Simulation summary

## amorphous In-Zn-O with In:Zn = 2:1, O atom (of those within 4 Å) whose 1s level changes most at an O vacancy holding one H (charge +1)
r2SCAN results
remark: such values missed their lab check; a learned potential made the glass; some sites aren't minima in HSE06; some sites include a lasting rearrangement of the glass
size of the quadrupole coupling C_Q of ¹⁷O, mean over the 7 sites where it's bonded to 4 In: 2.16 MHz

## non-crystalline In–Ga–Zn oxide with [In]:[Ga]:[Zn] = 10:1:1, O atom (of those within 4 Å) whose 1s level changes most at an O vacancy holding one H (charge -1; with two electrons trapped on metals)
r2SCAN results
remark: such values missed their lab check; a learned potential made the glass; most sites may ionize in a larger cell; some sites aren't minima in HSE06; some sites include a lasting rearrangement of the glass; most sites are probably less stable than at charge +1
mean absolute ¹⁷O NQCC (C_Q) of 23 oxygen sites: 3.62 MHz
smallest magnitude of C_Q = e²qQ/h for ¹⁷O among 23 sites: 0.68 MHz
max abs(C_Q) of ¹⁷O over 23 sites: 6.28 MHz
1σ width of the distribution of oxygen-17 quadrupolar coupling (C_Q) magnitudes over 23 sites: 1.60 MHz
mean absolute ¹⁷O NQCC (C_Q) for the 4 sites with a first coordination shell of 2 In and 1 Ga: 5.03 MHz
mean absolute ¹⁷O NQCC (C_Q) for the 4 sites with a first coordination shell of 2 In and 1 Zn: 4.41 MHz

## amorphous Ga-Zn oxide (Ga:Zn = 5:1), O atom (of those within 4 Å) whose 1s level changes most at interstitial H (charge -1)
r2SCAN results
remark: such values missed their lab check; a learned potential made the glass; some sites include a lasting rearrangement of the glass; most sites probably have a lower form
mean absolute ¹⁷O NQCC (C_Q) of 32 oxygen sites: 4.86 MHz
smallest magnitude of C_Q = e²qQ/h for ¹⁷O among 32 sites: 2.51 MHz
max abs(C_Q) of ¹⁷O over 32 sites: 6.38 MHz
1σ width of the distribution of oxygen-17 quadrupolar coupling (C_Q) magnitudes over 32 sites: 1.12 MHz
mean absolute ¹⁷O NQCC (C_Q) for the 8 sites with a first coordination shell of 2 Ga and 1 Zn: 5.21 MHz
size of the quadrupole coupling C_Q of ¹⁷O, mean over the 18 sites where it's bonded to 3 Ga: 5.15 MHz

## a-InGaZnO4 (cooling rate 270 K/ps), hydroxyl's O at interstitial H (charge -1; with two electrons trapped on metals)
r2SCAN results
remark: such values missed their lab check; a learned potential made the glass; some sites may ionize in a larger cell; some sites aren't minima in HSE06; most sites include a lasting rearrangement of the glass; most sites are probably less stable than at charge +1
mean absolute ¹⁷O NQCC (C_Q) of 34 oxygen sites: 5.53 MHz
smallest magnitude of C_Q = e²qQ/h for ¹⁷O among 34 sites: 3.46 MHz
max abs(C_Q) of ¹⁷O over 34 sites: 7.29 MHz
1σ width of the distribution of oxygen-17 quadrupolar coupling (C_Q) magnitudes over 34 sites: 1.11 MHz

## non-crystalline In–Ga–Zn oxide with [In]:[Ga]:[Zn] = 2:2:1, hydroxyl's O at interstitial H (charge -1; with two electrons trapped on metals)
LAK on r2SCAN geometries results
remark: such values missed their lab check; a learned potential made the glass; some sites may ionize in a larger cell; some sites aren't minima in HSE06; some sites include a lasting rearrangement of the glass; most sites are probably less stable than at charge +1
mean absolute ¹⁷O NQCC (C_Q) of 33 oxygen sites: 5.57 MHz
smallest magnitude of C_Q = e²qQ/h for ¹⁷O among 33 sites: 2.03 MHz
max abs(C_Q) of ¹⁷O over 33 sites: 7.55 MHz
1σ width of the distribution of oxygen-17 quadrupolar coupling (C_Q) magnitudes over 33 sites: 1.11 MHz
size of the quadrupole coupling C_Q of ¹⁷O, mean over the 5 sites where it's bonded to 2 In: 6.20 MHz

## amorphous In-Ga-O with In:Ga = 1:2, O atom (of those within 4 Å) whose 1s level changes most at an O vacancy (charge +2)
LAK on r2SCAN geometries results
remark: such values missed their lab check; a learned potential made the glass; some sites include a lasting rearrangement of the glass
mean absolute ¹⁷O NQCC (C_Q) of 37 oxygen sites: 4.59 MHz
smallest magnitude of C_Q = e²qQ/h for ¹⁷O among 37 sites: 0.58 MHz
max abs(C_Q) of ¹⁷O over 37 sites: 6.75 MHz
1σ width of the distribution of oxygen-17 quadrupolar coupling (C_Q) magnitudes over 37 sites: 1.69 MHz
size of the quadrupole coupling C_Q of ¹⁷O, mean over the 8 sites where it's bonded to 3 Ga: 5.58 MHz
mean absolute ¹⁷O NQCC (C_Q) for the 5 sites with a first coordination shell of 2 In and 1 Ga: 5.59 MHz

## non-crystalline In–Ga–Zn oxide with [In]:[Ga]:[Zn] = 1:3:6, hydroxyl's O at an O vacancy holding two H (charge +2)
LAK on r2SCAN geometries results
remark: such values missed their lab check; a learned potential made the glass; some sites aren't minima in HSE06; some sites include a lasting rearrangement of the glass
mean absolute ¹⁷O NQCC (C_Q) of 8 oxygen sites: 5.66 MHz
smallest magnitude of C_Q = e²qQ/h for ¹⁷O among 8 sites: 4.61 MHz
max abs(C_Q) of ¹⁷O over 8 sites: 7.19 MHz
1σ width of the distribution of oxygen-17 quadrupolar coupling (C_Q) magnitudes over 8 sites: 0.94 MHz

## non-crystalline In–Ga–Zn oxide with [In]:[Ga]:[Zn] = 5:1:3, hydroxyl's O at interstitial H (charge -1; with two electrons trapped on metals)
LAK on r2SCAN geometries results
remark: such values missed their lab check; a learned potential made the glass; most sites may ionize in a larger cell; some sites aren't minima in HSE06; most sites include a lasting rearrangement of the glass; most sites are probably less stable than at charge +1
mean absolute ¹⁷O NQCC (C_Q) of 26 oxygen sites: 5.04 MHz
smallest magnitude of C_Q = e²qQ/h for ¹⁷O among 26 sites: 1.85 MHz
max abs(C_Q) of ¹⁷O over 26 sites: 7.36 MHz
1σ width of the distribution of oxygen-17 quadrupolar coupling (C_Q) magnitudes over 26 sites: 1.23 MHz
mean absolute ¹⁷O NQCC (C_Q) for the 10 sites with a first coordination shell of 2 In and 1 Zn: 4.90 MHz
size of the quadrupole coupling C_Q of ¹⁷O, mean over the 4 sites where it's bonded to 3 In: 4.93 MHz

## non-crystalline In–Ga–Zn oxide with [In]:[Ga]:[Zn] = 4:1:1, O atom (of those within 4 Å) whose 1s level changes most at an O vacancy holding one H (charge -1; with two electrons trapped on metals)
LAK on r2SCAN geometries results
remark: such values missed their lab check; a learned potential made the glass; most sites may ionize in a larger cell; some sites aren't minima in HSE06; some sites include a lasting rearrangement of the glass; most sites are probably less stable than at charge +1
mean absolute ¹⁷O NQCC (C_Q) of 23 oxygen sites: 3.53 MHz
smallest magnitude of C_Q = e²qQ/h for ¹⁷O among 23 sites: 0.90 MHz
max abs(C_Q) of ¹⁷O over 23 sites: 5.50 MHz
1σ width of the distribution of oxygen-17 quadrupolar coupling (C_Q) magnitudes over 23 sites: 1.34 MHz
mean absolute ¹⁷O NQCC (C_Q) for the 3 sites with a first coordination shell of 2 In and 1 Zn: 3.95 MHz
size of the quadrupole coupling C_Q of ¹⁷O, mean over the 6 sites where it's bonded to 3 In: 4.79 MHz

## amorphous In-Ga oxide (In:Ga = 1:5), hydroxyl's O at an O vacancy holding two H (charge +2)
LAK on r2SCAN geometries results
remark: such values missed their lab check; a learned potential made the glass; some sites include a lasting rearrangement of the glass
mean absolute ¹⁷O NQCC (C_Q) of 9 oxygen sites: 5.88 MHz
smallest magnitude of C_Q = e²qQ/h for ¹⁷O among 9 sites: 4.41 MHz
max abs(C_Q) of ¹⁷O over 9 sites: 7.11 MHz
1σ width of the distribution of oxygen-17 quadrupolar coupling (C_Q) magnitudes over 9 sites: 0.93 MHz

## non-crystalline In–Ga–Zn oxide with [In]:[Ga]:[Zn] = 3:1:1, O atom (of those within 4 Å) whose 1s level changes most at an O vacancy holding one H (charge -1; with two electrons trapped on metals)
LAK on r2SCAN geometries results
remark: such values missed their lab check; a learned potential made the glass; most sites may ionize in a larger cell; some sites aren't minima in HSE06; some sites include a lasting rearrangement of the glass; most sites are probably less stable than at charge +1
mean absolute ¹⁷O NQCC (C_Q) of 30 oxygen sites: 3.39 MHz
smallest magnitude of C_Q = e²qQ/h for ¹⁷O among 30 sites: 1.19 MHz
max abs(C_Q) of ¹⁷O over 30 sites: 5.24 MHz
1σ width of the distribution of oxygen-17 quadrupolar coupling (C_Q) magnitudes over 30 sites: 1.18 MHz
mean absolute ¹⁷O NQCC (C_Q) for the 3 sites with a first coordination shell of 2 In and 1 Ga: 3.72 MHz
mean absolute ¹⁷O NQCC (C_Q) for the 3 sites with a first coordination shell of 2 In and 1 Zn: 4.93 MHz

## amorphous In-Ga-Zn oxide (In:Ga:Zn = 1:4:1), O atom (of those within 4 Å) whose 1s level changes most at an O vacancy holding one H (charge -1; with two electrons trapped on metals)
HSE06 on r2SCAN geometries results
remark: such values missed their lab check; a learned potential made the glass; some sites may ionize in a larger cell; some sites include a lasting rearrangement of the glass; most sites are probably less stable than at charge +1
mean absolute ¹⁷O NQCC (C_Q) for the 6 sites with a first coordination shell of 1 In and 2 Ga: 4.65 MHz

## amorphous In-Ga oxide (In:Ga = 2:1), O atom (of those within 4 Å) whose 1s level changes most at an O vacancy holding two H (charge 0)
HSE06 on r2SCAN geometries results
remark: such values missed their lab check; a learned potential made the glass; some sites aren't minima in HSE06; some sites include a lasting rearrangement of the glass
mean absolute ¹⁷O NQCC (C_Q) of 8 oxygen sites: 3.70 MHz
smallest magnitude of C_Q = e²qQ/h for ¹⁷O among 8 sites: 1.67 MHz
max abs(C_Q) of ¹⁷O over 8 sites: 5.74 MHz
1σ width of the distribution of oxygen-17 quadrupolar coupling (C_Q) magnitudes over 8 sites: 1.52 MHz